Crystal & Symmetry & Case & Method & Remark & Result \\
\hline
VCo & P2/m & - & HSE06 & - & density of states N(E) averaged over approximately E$_F$ ± 0.4 eV 0.309 states/eV per atom; maximum zone-centre vibrational frequency of the computational cell 317.8 cm-1 \\
monoclinic ScYSe$_2$ & #8 & - & r²SCAN & - & density of states N(E) averaged over approximately E$_F$ ± 0.4 eV 0.435 states/eV per atom \\
Ba3NbSn2O9 & P-3m1 & - & mBEEF & - & density of states N(E) averaged over approximately E$_F$ ± 0.4 eV 0.231 states/eV per atom \\
tetragonal Fe$_3$N$_2$ & #139 & - & rev-vdW-DF2 & not the ground state & density of states N(E) averaged over approximately E$_F$ ± 0.4 eV 1.192 states/eV per atom; maximum local spin moment 2.425 μ_B \\
rhombohedral SnCu$_4$As$_{10}$ & #160 & on the lattice of Cu4SnP10 & r²SCAN & - & density of states N(E) averaged over approximately E$_F$ ± 0.4 eV 0.134 states/eV per atom \\
orthorhombic Ir$_2$CuCr$_3$Zr$_6$ & #65 & - & TM & - & density of states N(E) averaged over approximately E$_F$ ± 0.4 eV 0.787 states/eV per atom; near-E$_F$ spin polarization -43.61 %; maximum local spin moment 1.734 μ_B \\
Ti3TeSe5 & P31m & - & rVV10 & - & density of states N(E) averaged over approximately E$_F$ ± 0.4 eV 0.438 states/eV per atom; G$_{Hill}$ 22.03 GPa; Young's modulus (Voigt–Reuss–Hill average) 54.91 GPa; maximum zone-centre vibrational frequency of the computational cell 276.5 cm-1; alloy formation enthalpy from the P$\bar{3}$m1 parent compounds TiTe$_2$ and TiSe$_2$ 3.583 meV/atom; ν$_{VRH}$ 0.246 \\
orthorhombic Ga$_2$Ir$_3$RuCa$_4$Si$_2$ & #42 & - & PBEsol & - & density of states N(E) averaged over approximately E$_F$ ± 0.4 eV 0.417 states/eV per atom; G$_{Hill}$ 47.23 GPa; Young's modulus (Voigt–Reuss–Hill average) 116.3 GPa; maximum zone-centre vibrational frequency of the computational cell 382.9 cm-1; alloy formation enthalpy from the P4mm parent compounds Ca$_2$Ir$_2$GaSi and Ca$_2$Ru$_2$GaSi -9.845 meV/atom; ν$_{VRH}$ 0.232 \\